DFT results

Calculations on the Sr-Zn-In compound Sr2ZnIn8 (P4/mmm) with DFT-r2SCAN yield a small-sphere absorption in water over the 400–700 nm range of 12 μm²/μm³ and a small-sphere absorption in water over the 700–1350 nm range of 2.2 μm²/μm³.
Calculations on La2Zn4AlSi3 (lanthanum zinc aluminum silicide) (P-4m2) with DFT-r2SCAN yield a small-sphere absorption in water over the 400–700 nm range of 12 μm²/μm³ and a small-sphere absorption in water over the 700–1350 nm range of 4.7 μm²/μm³.
Calculations on C14 Laves phase YbMg2 with DFT-r2SCAN yield a small-sphere absorption in water over the 400–700 nm range of 26 μm²/μm³ and a small-sphere absorption in water over the 700–1350 nm range of 2.3 μm²/μm³.
Calculations on TaCoP2 (tantalum cobalt phosphide) (Pnma) with DFT-r2SCAN yield a small-sphere absorption in water over the 400–700 nm range of 12 μm²/μm³ and a small-sphere absorption in water over the 700–1350 nm range of 5.9 μm²/μm³.
Calculations on the Mg-Zr-Cu compound Mg3ZrCu8 (P3m1) with DFT-r2SCAN yield a small-sphere absorption in water over the 400–700 nm range of 18 μm²/μm³ and a small-sphere absorption in water over the 700–1350 nm range of 3.2 μm²/μm³.
With r2SCAN+rVV10, we obtain for Sn2Bi2Po5 (P-3m1) a small-sphere absorption in water over the 400–700 nm range of 6.5 μm²/μm³ and a small-sphere absorption in water over the 700–1350 nm range of 1.4 μm²/μm³.
With DFT-r2SCAN, we obtain for the Na-Mg-Pd compound NaMg4Pd5 (P4/mmm) a small-sphere absorption in water over the 400–700 nm range of 28 μm²/μm³ and a small-sphere absorption in water over the 700–1350 nm range of 4.4 μm²/μm³.
With r2SCAN+rVV10, we obtain for Y4As2TeSe (P2/m) a small-sphere absorption in water over the 400–700 nm range of 9.2 μm²/μm³ and a small-sphere absorption in water over the 700–1350 nm range of 21 μm²/μm³.